FePdPtAg (P4mm, tetragonal) by r²SCAN -> ⟨q_Bader⟩(Fe) 0.86 e, ⟨q_Bader⟩(Pd) -0.40 e, ⟨q_Bader⟩(Pt) -0.60 e, ⟨q_Bader⟩(Ag) 0.13 e